formula	space group	case	theory	remark	result
loss of one H atom from adsorbed HCN to the N/Ti-terminated TiN(100) surface, leaving CN* and H*	-	-	rev-vdW-DF2	-	length of the breaking C-H bond in the transition state 1.35 angstrom; absolute value of the transition-state imaginary frequency, frozen slab 1036 cm-1; q_ads(TS), net Bader charge -0.29 e; zero-point energy contribution to the forward activation barrier -0.15 eV
one Mo atom on free-standing graphene with a six-atom hole (one ring) whose 6 rim atoms are replaced by O	-	-	rev-vdW-DF2 on r²SCAN+rVV10 geometries	the same calculation in r2SCAN+rVV10 missed its lab check	binding strength at the deepest site, measured from the isolated atom (positive if bound) 2.47 eV; transition-state energy for penetration relative to the free atom -0.25 eV; ΔE at the most stable site, relative to an adatom on the defect-free sheet -2.11 eV; transition-state energy for passing through the sheet, relative to an adatom on the pristine sheet 0.11 eV
gaseous GeFCl	-	name: chlorofluorogermylene	binary-encounter-Bethe (BEB) theory on Hartree-Fock orbitals with an ωB97M-V threshold	not checked against measurements	rate coefficient for ionization by electron impact (Maxwell–Boltzmann distribution, k_BT_e = 2 eV) 1.2e-16 m³/s; rate coefficient for ionization by electron impact (Maxwell–Boltzmann distribution, k_BT_e = 3 eV) 1.1e-15 m³/s; rate coefficient for ionization by electron impact (Maxwell–Boltzmann distribution, k_BT_e = 5 eV) 8.4e-15 m³/s; rate coefficient for ionization by electron impact (Maxwell–Boltzmann distribution, k_BT_e = 10 eV) 4.6e-14 m³/s
α-cristobalite SiO2(101) with 4.9 Q³ silanols/nm²	-	C atom (in a molecule with no bond to the surface; bonded to 3 F and C) of intact adsorbed CF3COOH, adsorption density 0.61 nm⁻²	HSE06 ΔSCF on r²SCAN+rVV10 geometries	its lab check passed, but had no case like this	C 1s binding energy (referenced to the vacuum level of the adsorbate-free surface, calibrated to one measured line) 298.90 eV
perovskite BaTiO3 with 1 V_Ti + 2 V_O per 8 f.u.	-	zero-stress geometry with Cm symmetry, lowest-energy atomic arrangement found, axes chosen so that apc ≤ bpc ≤ cpc	PBEsol on r²SCAN+rVV10 geometries	not checked against measurements	a-axis Born effective charge averaged over the Ba atoms 2.82 e; mean barium dynamical effective charge along the b axis 2.82 e; avg. Ba Born effective charge (BEC, cc component) 2.63 e; a-axis Born effective charge averaged over the Ti atoms 5.71 e; mean titanium dynamical effective charge along the b axis 5.71 e; avg. Ti Born effective charge (BEC, cc component) 5.47 e
amorphous HfO2 film with TiN(001) top and bottom electrodes	-	Ti atom (bonded to 4 N at 2.00 to 2.12 Å and 1 O at 2.17 Å; 2.3 Å from the defect's centre; in the electrode's outer plane) at an N vacancy (in the electrode's outer plane) in a stack	LAK ΔSCF on r²SCAN geometries	atoms' shifts narrowly missed their lab check; one small model of the interface; the stack has a lower, rebuilt form	EB(Ti 2p3/2) relative to EF, calibrated to one measured peak 454.84 eV; Ti 2p core-electron binding energy (CEBE) minus its mean inside the electrode without the defect -0.22 eV
the gas-phase dissociative ionization e⁻ + PbOF2 → PbOF⁺ + F + 2 e⁻	-	-	B2GP-PLYP-D3(BJ)//ωB97X-D3(BJ)	not checked against measurements; a ground state's spin is unsure	thermodynamic threshold energy at 0 K 12.09 eV
gas-phase dissociative electron attachment e⁻ + AlH2(NHtBu) → AlH(NHtBu) + H⁻	-	-	r²SCAN-D4//ωB97X-D3(BJ)	not checked against measurements	thermodynamic threshold energy at 0 K 2.76 eV
hydroxylated α-Al2O3(0001) (15.3 bridging OH/nm²)	-	surface Al atom (bonded to 5 O; 1.4 Å below the adsorbate-free surface's top heavy atom) beside the adsorbed product of the step O-MoCl4* + H2O → O-MoCl3(OH)* + HCl (earlier: MoCl5 binds at O-H and loses Cl as HCl), adsorption density 0.73 nm⁻²	HSE06 ΔSCF on r²SCAN+rVV10 geometries	its lab check passed, but had no case like this; its calibration, in a metal, may not carry over; the product may have lower forms	Al 2p3/2 binding energy (referenced to the vacuum level of the adsorbate-free surface, calibrated to one measured line) 77.81 eV
gaseous Cu(N2)	-	name: (dinitrogen)copper	PBE0-D3(BJ)//ωB97X-D3(BJ)	not checked against measurements	vertical ionization potential 7.86 eV; adiabatic ionization energy 6.89 eV; VEA 1.07 eV; adiabatic electron affinity EA_ad 1.10 eV; E(neutral) − E(anion) at the anion's equilibrium geometry 1.11 eV
interstitial C at the coincidence interface of Al3Sc(111) with Si-terminated 3C-SiC(111)	-	one solute atom per 1.16 nm², matched at 4:13 surface cells, rotated by 13.9°, SiC strained by 4.1% and 4.1%	RPBE	the same calculation in r2SCAN missed its lab check; an idealized interface, with no sites tried inside the SiC; the conductor would break within itself first	Rice-Wang change in work of separation per solute atom, solute on the Al3Sc fracture surface (negative if embrittling) 0.04 eV
reaction BBr2(g) → BBr(g) + Br(g)	-	-	B2GP-PLYP-D3(BJ)//ωB97X-D3(BJ)	not checked against measurements	bond dissociation energy (BDE) at 0 K 2.86 eV
AlH2(acac)(a) → AlH2(a) + acac(a) on iridium(111)	-	acac: acetylacetonate	optB88-vdW//rev-vdW-DF2	this method puts whole depositions too far uphill; a bond is so stretched that an adsorbate may be little more than its pieces	reaction energy relative to isolated adsorbed species, without coadsorbate interactions 1.56 eV
the gas-phase dissociative electron attachment e⁻ + Ru(CO)3(thf) → Ru(CO)2(thf)⁻ + CO	-	thf: tetrahydrofuran	ωB97M-V//ωB97X-D3(BJ)	not checked against measurements	thermodynamic threshold energy at 0 K 1.04 eV
Co(CH2CHCH2)(CO)3* → Co(CH2CHCH2)(CO)2* + CO* on Co/Si-terminated CoSi(100)	-	-	optB88-vdW//rev-vdW-DF2	the same calculation in rev-vdW-DF2 missed its lab check	forward activation barrier from the adsorbed reactant 0.27 eV; saddle-point energy with respect to the gaseous reactant -1.68 eV
amorphous InGaZnO4	-	O atom (bonded to 3 In and 1 Ga; 3.80 Å from the defect) at an O vacancy (charge 0; the missing O was bonded to 1 In, 1 Ga and 1 Zn; nearest metals Ga at 1.8 Å, In at 2.1 Å, Zn at 2.4 Å, Ga at 2.8 Å and Ga at 3.2 Å)	DFT (r2SCAN)	such values missed their lab check; a learned potential made the glass; it may ionize in a larger cell	oxygen-17 quadrupolar coupling C_Q 2.00 MHz; quadrupole asymmetry parameter η 0.28
S divacancy (both sites in one atomic plane) in a puckered SnS monolayer in vacuum	-	-	r²SCAN+rVV10	the same atoms are lower as another defect; an unsure charge correction; such values missed their lab check	transition level (0/2+) above Ev 0.53 eV; transition level (0/2+) below Ec 1.34 eV; CTL (+2/0) w.r.t. vacuum -4.43 eV
polar dissociation of an isolated GeH3F molecule to GeH2F⁺ and H⁻ by electron impact	-	-	PBE0-D3(BJ)//ωB97X-D3(BJ)	not checked against measurements	thermodynamic threshold energy at 0 K 11.15 eV
amorphous multicomponent oxide with In, Ga and Zn cations in a mole ratio of 1:3:2	-	Ga atom (bonded to 4 O at 1.85 to 1.87 Å), non-defective cell, melt-quench realization 1	r²SCAN with semicore states	such values missed their lab check; a learned potential made the glass	⁷¹Ga QCC (C_Q) 24.3 MHz
amorphous multicomponent oxide with In, Ga and Zn cations in a mole ratio of 2:2:1	-	O atom (bonded to 3 In and 1 Zn at 2.15 to 2.23 Å), non-defective cell, melt-quench realization 7	LAK on r²SCAN geometries	such values missed their lab check; a learned potential made the glass	oxygen-17 quadrupolar coupling C_Q 2.04 MHz
a-In-Zn-O (cation ratio In:Zn = 1:3)	-	Zn atom (neighbours O at 1.93, 1.95 and 2.07 Å; H at 1.77 Å; nearest metal Zn at 2.96 Å; 1.77 Å from the defect) at an O vacancy holding one H (charge +1; as H on metal; the missing O was bonded to 3 In and 1 Zn; nearest metals Zn at 2.0 Å, In at 2.1 Å, In at 2.2 Å, In at 2.7 Å and Zn at 2.8 Å)	DFT (r2SCAN)	not checked against measurements; a learned potential made the glass; without the cell's charged background, about 0.2 eV higher per unit of positive charge; with the core hole its sign may differ	Zn 1s XPS binding energy shift (initial-state approximation) referenced to the mean of all Zn sites in the defect-free film 0.50 eV; initial-state contribution to the Zn 1s binding energy shift, referenced to the same atom with no defect present 0.33 eV
5-layer stack of BN in Ab Bc Ab Bc Ca stacking	-	stacking listed bottom to top, anions in uppercase	rev-vdW-DF2	not checked against measurements	lattice constant set equal to that of the freestanding monolayer 2.509 angstrom; binding energy per pair of adjacent layers 21.32 meV Å⁻²; electrostatic potential difference (vacuum above minus vacuum below) 275.2 mV; out-of-plane polarization P_2D (positive upward) 2.437 pC/m
HF-mediated Si–N bond scission in aqueous solution at a Si(OH)-NH vertex of the Si4(NH)6 cage (silicon nitride cluster model, H on the other vertices)	-	3 extra explicit H2O, [etchant] = 1 M, associative pathway	ωB97M-V/C-PCM//B3LYP-D4	this method missed its lab check; ωB97M-V's Si-N barriers are far below those from measured etch rates	Gibbs energy of activation at 25 °C taken as the largest increase from the reactants or any preceding minimum 23.0 kJ mol⁻¹; log10 k (Eyring, per bond, k in s⁻¹, 25 °C, 1 M etchant) 8.8
monoclinic GaAl7N8	#8	Y-for-Ga substitution, atomically ordered alloy, growth limit most favourable to defect formation, yttrium and gallium chemical potentials of -2.89 and -0.27 eV, respectively, measured from the elements	r²SCAN with HSE06 band edges	not checked against measurements	formation energy (charge 0, Fermi level at VBM) 2.26 eV; formation energy (charge -1, Fermi level at VBM) 8.01 eV; formation energy ΔEf with the Fermi level at the center of the bandgap 2.26 eV
3C-gallium phosphide	-	Ga monovacancy neighboring a P monovacancy, charge +1, spin 1/2, about Cs symmetry, nucleus: Ga with 4 P at 2.34 to 2.38 Å, 2.35 Å from the atom with the most spin, mean of 2 alike	hybrid DFT (HSE06)	the isotropic part lacks core polarization	isotropic hyperfine parameter a(⁶⁹Ga) -44.9 MHz; dipolar hyperfine coupling T(⁶⁹Ga) (A∥ = A_iso + 2T) 4.66 MHz
amorphous multicomponent oxide with In, Ga and Zn cations in a mole ratio of 3:1:1	-	In atom (neighbours O at 2.03, 2.16, 2.16, 2.16 and 2.20 Å; nearest metal In at 2.98 Å; 2.66 Å from the defect) at an O vacancy (charge +1; the missing O was bonded to 3 In; nearest metals In at 1.9 Å, In at 2.1 Å, In at 2.7 Å, Zn at 3.2 Å and In at 3.6 Å)	LAK on r²SCAN geometries	a learned potential made the glass; this form is never the stable one in HSE06	Ns↑ − Ns↓ in the atom's PAW sphere -0.001 electrons; p-orbital spin population in the atom's PAW sphere -0.002 electrons; nd↑ − nd↓ in the atom's PAW sphere 0.000 electrons
extra Ru atom in amorphous sp²-bonded BN	-	averaged over the lowest-energy site in each cell	PBEsol on r²SCAN geometries	not checked against measurements; the glass is a bond-switching model; this method may prefer other sites	donor level (0/+) above Ev 0.78 eV; acceptor level (-/0) above Ev 1.34 eV
Pd adatom on Pd(1 ML)/Mo(110), pseudomorphic	-	-	r²SCAN+rVV10	the added element's arrangement is assumed	closest Pd separation at the diffusion saddle point (lowest-barrier hop) 2.54 angstrom; zTS − z_top(clean) for the lowest-barrier hop 2.06 angstrom; Bader charge at the saddle point of the lowest-barrier hop -0.12 e; magnitude of the adatom's Hirshfeld magnetic moment (spin only) at the easiest hop's transition state 0.00 Bohr magnetons
BO* → B* + O* on Al-terminated RuAl(100)	-	-	harmonic transition-state theory on RPBE//rev-vdW-DF2	-	log10 of the forward rate constant in s⁻¹ at 200 °C -7.6; log10 of the forward rate constant in s⁻¹ at 300 °C -4.1; log10 of the forward rate constant in s⁻¹ at 400 °C -1.6; log10 of the reverse rate constant in s⁻¹ at 300 °C, per site at unit coverages 7.2
cleavage of the Ge–H bond in the germanium cluster model GeH(GeH3)2–H by HF in aqueous solution	-	reactants plus 3 explicit H2O, etchant conc. 1 M, direct non-adduct route	DLPNO-CCSD(T)/CBS//B3LYP-D4 plus ωB97M-V/SMD solvation	this method missed its lab check	G(reactant complex) − G(separated reactants) at 25 °C 31.8 kJ mol⁻¹; Gibbs free energy of activation for Ge–F bond formation, Ge–H bond cleavage and 4 H transfers at 25 °C relative to the separated reactants 168.3 kJ mol⁻¹; Gibbs free energy of the product complex relative to the separated reactants at 25 °C 21.7 kJ mol⁻¹
tetragonal (P42/nmc) ZrO2 with Al on 9.38% of the cation sites and V on 9.38% of the cation sites	-	stress-free, one quasi-random Zr26Al3V3O64 cell	HSE06 on r²SCAN+rVV10 geometries	not checked against measurements; the polar phase is strongly distorted; the tetragonal cell is distorted, and is tetragonal only on average	offset of the highest occupied level from that of the polar Pca2_1 phase, aligned at the anions 0.03 eV; lowest unoccupied level relative to that of the polar Pca21 phase, aligned at the anions 0.47 eV
(110) surface of fluorite CoSi2 with one N adatom per cell	-	surface cell area 120 Å²	LAK + Boltzmann transport	the same calculation in r2SCAN missed its lab check on pure metals; the bare face reconstructs in this cell	1 − p, with p the Fuchs specularity parameter (0 for specular reflection) 0.712; resistivity increase due to surface scattering times film thickness, per surface, for thick films, averaged over the direction of current flow 12.51 μΩ cm nm; resistivity size-effect coefficient per surface, Δρ × t, thick-film limit, transport along [1-10] 13.44 μΩ cm nm; resistivity size-effect coefficient per surface, Δρ × t, thick-film limit, transport along [001] 11.58 μΩ cm nm; diffuse-scattering cross-section of a single defect 49.8 Å²; increase in ρt over the clean surface, normalized to 1 defect per nm² 8.76 μΩ cm nm